r²SCAN predicts that ThCu4Al8 intermetallic (I4/mmm) has a heat of formation of -0.30 eV atom⁻¹.
Boltzmann equation in r²SCAN+rVV10 predicts that Na3TeF (Pm-3m) has a Wigner coherence term as a fraction of the total lattice thermal conductivity at 300 K (r2SCAN, Boltzmann transport) of 11.31 %, a κL anisotropy (max/min) at 300 K from the r²SCAN phonon BTE of 1.00, a lowest directional κL at 300 K (r2SCAN, phonon BTE) of 1.96 W m⁻¹ K⁻¹, a mean ratio of phonon line width to phonon frequency at 300 K (DFT-BTE, r2SCAN) of 4.26 % and a κl,avg (300 K, phonon BTE, r2SCAN) of 1.96 W m⁻¹ K⁻¹.
r²SCAN+U predicts that Na2Ni3P2O10H2 (C2/m) has a shear modulus of elasticity of 44 GPa and an E-modulus of 115 GPa.
an index that was given by hand predicts that the barium gadolinium molybdenum nitride BaGdMo2N5 (P4/mmm) (gap: HSE06) (remark: with an index that was given by hand) has a two-pitch best-focus delta of the mask of 15.6 nm, a layer thickness d (OD = 3, λ = 193 nm) of 92 nm, a dense-line contrast of the mask of 95.5 %, a n_film(193 nm) of 0.90 and an imaginary part of the film's refractive index at 193 nm of 1.23.
r²SCAN predicts that Zr3Co3Al intermetallic (Cmcm) has a clean-limit coherence length (r2SCAN) of 379 nm, an intrinsic London penetration depth of 71 nm, a r2SCAN-calculated λ × mean-squared phonon energy of 169 meV² and a logarithmic average phonon frequency ω_log in r2SCAN of 16.2 meV.
r²SCAN+U gives Li3Co2GaO6 (P-3m1) an electronic contribution to the dielectric constant of 4.68, a lowest zone-center optical phonon frequency of 70 1/cm, a highest phonon frequency at Γ with the non-analytical term correction of 698 1/cm, a wavenumber of the lowest infrared-active vibration of 237 1/cm and a zero-frequency birefringence of 0.73.
r²SCAN gives La2Ni3ZnSi4 (P-4m2) a photon-energy span of the hyperbolic band of 0.00 eV, a chroma in the L*a*b* color space of 1, a CIE 1976 lightness (L*) of 72, a CIELAB red–green component of 1, a color coordinate b* of 0.0 and a lowest principal plasma energy of 3.98 eV.
r²SCAN, for the best-conducting or the mean polarisation gives Fe8Zn intermetallic (I4/mmm) (remark: above a zero of ε1 at 2.87 eV that is too damped to count) an energy of the lowest-lying plasmon mode for the most conducting or the mean polarization of 6.39 eV.